Simulation summary

Task: estimate the LAK on r2SCAN geometries result for an O atom (bonded to 3 Ga; 2.75 Å from the defect) at interstitial H (charge -1; as H on metal; nearest metals In at 1.9 Å, Ga at 1.9 Å, Zn at 2.0 Å, Ga at 3.1 Å and Ga at 3.3 Å) in a-In–Ga–Zn–O with cation ratio In:Ga:Zn = 1:3:2 (remark: such values missed their lab check; a learned potential made the glass; usually not the lowest form at this charge).
Answer: ¹⁷O quadrupolar coupling constant C_Q 5.45 MHz

Q: What does r2SCAN meta-GGA give for an O atom (bonded to 1 In and 3 Zn; 2.70 Å from the defect) at an O vacancy (charge +2; the missing O was bonded to 2 In and 2 Zn; nearest metals Zn at 2.3 Å, Zn at 2.4 Å, In at 2.5 Å, In at 2.6 Å and Zn at 2.9 Å) in amorphous InZnO_x (In/Zn = 1/3) (remark: such values missed their lab check; a learned potential made the glass)?
A: The ¹⁷O quadrupolar coupling constant C_Q is 1.89 MHz and the ηQ is 0.70.

Q: What does HSE06 on r2SCAN geometries give for an O atom (bonded to 3 Ga at 1.84 to 2.13 Å) (the higher in coupling of 2 such) in amorphous Ga2O3 (defect-free, quenched sample 7) (remark: such values missed their lab check; a learned potential made the glass)?
A: The ¹⁷O quadrupolar coupling constant C_Q is 5.29 MHz.

Task: estimate the r2SCAN meta-GGA result for an O atom (bonded to 1 In, 1 Ga and 2 Zn; 2.78 Å from the defect) at interstitial H (charge -1; as H on metal; nearest metals Zn at 1.6 Å, In at 1.9 Å, Ga at 2.8 Å, In at 2.9 Å and Ga at 3.0 Å) in a-In–Ga–Zn–O with cation ratio In:Ga:Zn = 4:1:1 (remark: such values missed their lab check; a learned potential made the glass; usually not the lowest form at this charge; includes a lasting rearrangement of the glass).
Answer: ¹⁷O quadrupolar coupling constant C_Q 2.52 MHz and ηQ 0.45

Task: estimate the LAK on r2SCAN geometries result for an O atom (bonded to 2 Ga and 1 Zn; 2.99 Å from the defect) at an O vacancy with one H 3.6 Å away (charge -1; as H on metal; the missing O was bonded to 2 Ga and 1 Zn; the metals nearest to the vacant site are Ga at 1.5 Å, Ga at 1.6 Å, Zn at 2.1 Å, Ga at 3.2 Å and Ga at 3.2 Å) in amorphous GaZnO_x (Ga/Zn = 2/1) (remark: such values missed their lab check; a learned potential made the glass; metals trap two of the electrons; includes a lasting rearrangement of the glass).
Answer: ¹⁷O quadrupolar coupling constant C_Q 4.24 MHz

Q: What does HSE06 on r2SCAN geometries give for an O atom (bonded to 3 Ga; 2.71 Å from the defect) at interstitial H (charge +1; as a hydroxyl; nearest metals Ga at 2.4 Å, Ga at 2.6 Å, Ga at 2.7 Å, In at 2.8 Å and In at 2.9 Å) in amorphous In-Ga oxide (In:Ga = 1:5) (remark: such values missed their lab check; a learned potential made the glass)?
A: The ¹⁷O quadrupolar coupling constant C_Q is 4.79 MHz.

Q: What does HSE06 on r2SCAN geometries give for an O atom (bonded to 2 In and 1 Ga; to 2 In, 1 Ga and 1 Zn without the defect; 3.59 Å from the defect) at an O vacancy with one H 2.4 Å away (charge -1; as H on metal; the missing O was bonded to 1 Ga and 2 Zn; the metals nearest to the vacant site are Zn at 1.5 Å, Ga at 1.6 Å, Zn at 1.6 Å, Zn at 3.5 Å and Ga at 3.6 Å) in InGaZnO4 in a low-density amorphous state at 5.24 g/cm³ (remark: such values missed their lab check; a learned potential made the glass; metals trap two of the electrons, and in HSE06 such forms are almost never as stable as charge +1)?
A: The ¹⁷O quadrupolar coupling constant C_Q is 4.48 MHz.

Task: estimate the HSE06 on r2SCAN geometries result for an O atom (bonded to 2 In and 1 Ga; to 2 In and 2 Ga without the defect; 2.03 Å from the defect) at an O vacancy (charge 0; the missing O was bonded to 3 In and 1 Ga; nearest metals In at 2.0 Å, In at 2.1 Å, In at 2.1 Å, Ga at 2.3 Å and Ga at 4.0 Å) in amorphous InGaO_x (In/Ga = 2/1) (remark: such values missed their lab check; a learned potential made the glass; it may ionize in a larger cell).
Answer: ¹⁷O quadrupolar coupling constant C_Q 5.57 MHz

Q: What does LAK on r2SCAN geometries give for an O atom (bonded to 4 Zn; 2.80 Å from the defect) at an O vacancy holding one H (charge -1; as H on metal; the missing O was bonded to 1 Ga and 3 Zn; nearest metals Zn at 1.7 Å, Ga at 1.9 Å, Zn at 1.9 Å, Zn at 2.0 Å and Zn at 3.5 Å) in amorphous GaZnO_x (Ga/Zn = 1/2) (remark: such values missed their lab check; a learned potential made the glass; it may ionize in a larger cell; metals trap two of the electrons, and in HSE06 such forms are almost never as stable as charge +1)?
A: The ¹⁷O quadrupolar coupling constant C_Q is -1.92 MHz.

Q: What does HSE06 on r2SCAN geometries give for an O atom (bonded to 2 Ga and 2 Zn; 2.99 Å from the defect) at an O vacancy holding one H (charge -1; as H on metal; the missing O was bonded to 2 Ga and 2 Zn; nearest metals Zn at 1.8 Å, Zn at 2.2 Å, Ga at 2.7 Å, Ga at 3.1 Å and Ga at 3.4 Å) in a-In–Ga–Zn–O with cation ratio In:Ga:Zn = 1:3:6 (remark: such values missed their lab check; a learned potential made the glass; it may ionize in a larger cell; metals trap two of the electrons, and in HSE06 such forms are almost never as stable as charge +1)?
A: The ¹⁷O quadrupolar coupling constant C_Q is -2.84 MHz.

Task: estimate the HSE06 on r2SCAN geometries result for an O atom (neighbours Zn at 1.95 Å (which has 4 O), Zn at 2.04 Å (4 O), In at 2.13 Å (5 O), In at 2.39 Å (3 O); 3.52 Å from the defect) at an O vacancy holding one H (charge -1; as H on metal; the missing O was bonded to 2 In and 2 Zn; nearest metals Zn at 1.9 Å, In at 2.1 Å, Zn at 2.4 Å, In at 2.5 Å and Zn at 2.9 Å) in amorphous InZnO_x (In/Zn = 1/2) (remark: such values missed their lab check; a learned potential made the glass; it may ionize in a larger cell; metals trap two of the electrons, and in HSE06 such forms are almost never as stable as charge +1; includes a lasting rearrangement of the glass).
Answer: ¹⁷O quadrupolar coupling constant C_Q -3.17 MHz and ηQ 0.36

Q: What does r2SCAN meta-GGA give for an O atom (bonded to 2 Ga and 1 Zn; 2.45 Å from the defect) at an O vacancy holding one H (charge -1; as H on metal; the missing O was bonded to 1 In, 2 Ga and 1 Zn; nearest metals In at 1.6 Å, Ga at 2.0 Å, Ga at 2.1 Å, Zn at 2.7 Å and Ga at 3.5 Å) in amorphous In-Ga-Zn oxide (In:Ga:Zn = 2:3:1) (remark: such values missed their lab check; a learned potential made the glass; it may ionize in a larger cell; metals trap two of the electrons, and in HSE06 such forms are almost never as stable as charge +1)?
A: The ¹⁷O quadrupolar coupling constant C_Q is 4.75 MHz and the ηQ is 0.31.

Task: estimate the LAK on r2SCAN geometries result for an O atom (bonded to 2 In and 2 Zn; 3.46 Å from the defect) at an O vacancy (charge 0; the missing O was bonded to 2 In and 2 Zn; nearest metals Zn at 1.6 Å, Zn at 1.7 Å, In at 2.0 Å, In at 2.3 Å and Ga at 3.3 Å) in a-In–Ga–Zn–O with cation ratio In:Ga:Zn = 5:1:3 (remark: such values missed their lab check; a learned potential made the glass; the structure isn't a minimum in HSE06).
Answer: ¹⁷O quadrupolar coupling constant C_Q 2.48 MHz

Q: What does LAK on r2SCAN geometries give for an O atom (bonded to 1 In, 2 Ga and 1 Zn; 3.05 Å from the defect) at an O vacancy holding one H (charge +1; as H on metal; the missing O was bonded to 1 In and 3 Ga; nearest metals Ga at 1.9 Å, Ga at 2.1 Å, Ga at 2.5 Å, In at 2.5 Å and Ga at 3.2 Å) in amorphous In-Ga-Zn oxide (In:Ga:Zn = 1:4:1) (remark: such values missed their lab check; a learned potential made the glass)?
A: The ¹⁷O quadrupolar coupling constant C_Q is 2.73 MHz.

Q: What does LAK on r2SCAN geometries give for an O atom (bonded to 1 In and 2 Zn; 3.97 Å from the defect) at interstitial H (charge +1; as a hydroxyl; nearest metals In at 2.6 Å, In at 2.6 Å, In at 2.7 Å, Zn at 2.8 Å and Zn at 2.9 Å) in amorphous InZnO_x (In/Zn = 2/1) (remark: such values missed their lab check; a learned potential made the glass)?
A: The ¹⁷O quadrupolar coupling constant C_Q is 4.71 MHz.

Task: estimate the LAK on r2SCAN geometries result for an O atom (bonded to 2 In and 1 Ga; 3.10 Å from the defect) at an O vacancy (charge 0; the missing O was bonded to 3 In and 1 Ga; nearest metals Ga at 1.5 Å, In at 2.0 Å, In at 2.4 Å, In at 2.5 Å and Ga at 3.5 Å) in amorphous InGaO_x (In/Ga = 1/1) (remark: such values missed their lab check; a learned potential made the glass).
Answer: ¹⁷O quadrupolar coupling constant C_Q 4.18 MHz

Q: What does r2SCAN meta-GGA give for an O atom (bonded to 4 Zn; 3.03 Å from the defect) at an O vacancy holding one H (charge -1; as H on metal; the missing O was bonded to 4 Zn; nearest metals Zn at 1.9 Å, Zn at 2.0 Å, Zn at 2.1 Å, Zn at 2.2 Å and Zn at 3.4 Å) in amorphous Ga-Zn oxide (Ga:Zn = 1:5) (remark: such values missed their lab check; a learned potential made the glass; it may ionize in a larger cell; metals trap two of the electrons, and in HSE06 such forms are almost never as stable as charge +1)?
A: The ¹⁷O quadrupolar coupling constant C_Q is 1.15 MHz and the ηQ is 0.09.

Q: What does LAK on r2SCAN geometries give for an O atom (bonded to 2 Ga and 2 Zn; 3.08 Å from the defect) at an O vacancy (charge +2; the missing O was bonded to 2 In and 1 Zn; nearest metals In at 2.2 Å, In at 2.3 Å, Zn at 2.5 Å, Zn at 2.9 Å and Ga at 3.5 Å) in a-In–Ga–Zn–O with cation ratio In:Ga:Zn = 2:1:2 (remark: such values missed their lab check; a learned potential made the glass)?
A: The ¹⁷O quadrupolar coupling constant C_Q is -3.04 MHz.

Q: What does LAK on r2SCAN geometries give for an O atom (bonded to 1 In and 2 Ga; to 2 In and 1 Ga without the defect; 3.66 Å from the defect) at an O vacancy (charge 0; the missing O was bonded to 2 In and 1 Ga; nearest metals Ga at 1.6 Å, In at 1.7 Å, In at 2.7 Å, In at 2.9 Å and Ga at 3.4 Å) in amorphous In-Ga oxide (In:Ga = 1:2) (remark: such values missed their lab check; a learned potential made the glass; the sign means little, as η is near 1)?
A: The ¹⁷O quadrupolar coupling constant C_Q is -4.69 MHz.

Task: estimate the r2SCAN meta-GGA result for an O atom (bonded to 1 Ga and 2 Zn at 1.82 to 1.91 Å) (the lower in coupling of 2 such) in amorphous GaZnO_x (Ga/Zn = 1/1) (no defects, quench #7) (remark: such values missed their lab check; a learned potential made the glass; the sign means little, as η is near 1).
Answer: ¹⁷O quadrupolar coupling constant C_Q -5.12 MHz and ηQ 0.92

Q: What does HSE06 on r2SCAN geometries give for an O atom (bonded to 3 In and 1 Zn at 1.97 to 2.26 Å) in amorphous In-Ga-Zn oxide (In:Ga:Zn = 3:1:1) (defect-free, quenched sample 5) (remark: such values missed their lab check; a learned potential made the glass; the sign means little, as η is near 1)?
A: The ¹⁷O quadrupolar coupling constant C_Q is -1.49 MHz.

Task: estimate the r2SCAN meta-GGA result for an O atom (bonded to 1 Ga and 2 Zn; 3.05 Å from the defect) at interstitial H (charge +1; as a hydroxyl; nearest metals Ga at 2.3 Å, Ga at 2.5 Å, Zn at 2.6 Å, Ga at 2.6 Å and Zn at 3.1 Å) in amorphous Ga-Zn oxide (Ga:Zn = 5:1) (remark: such values missed their lab check; a learned potential made the glass).
Answer: ¹⁷O quadrupolar coupling constant C_Q 6.08 MHz and ηQ 0.28

Q: What does HSE06 on r2SCAN geometries give for an O atom (bonded to 2 In and 1 Zn; 3.40 Å from the defect) at an O vacancy holding one H (charge -1; as H on metal; the missing O was bonded to 2 In and 2 Zn; nearest metals Zn at 1.8 Å, Zn at 1.9 Å, In at 2.4 Å, In at 3.1 Å and Zn at 3.5 Å) in a-In–Ga–Zn–O with cation ratio In:Ga:Zn = 2:1:3 (remark: such values missed their lab check; a learned potential made the glass; the structure isn't a minimum in HSE06; it may ionize in a larger cell; metals trap two of the electrons, and in HSE06 such forms are almost never as stable as charge +1)?
A: The ¹⁷O quadrupolar coupling constant C_Q is 5.65 MHz.

Q: What does HSE06 on r2SCAN geometries give for an O atom (bonded to 3 In and 1 Zn; 2.62 Å from the defect) at interstitial H (charge +1; as a hydroxyl; nearest metals Ga at 2.2 Å, Ga at 2.4 Å, Zn at 2.5 Å, In at 3.0 Å and In at 3.0 Å) in a-In–Ga–Zn–O with cation ratio In:Ga:Zn = 3:2:1 (remark: such values missed their lab check; a learned potential made the glass)?
A: The ¹⁷O quadrupolar coupling constant C_Q is 2.34 MHz.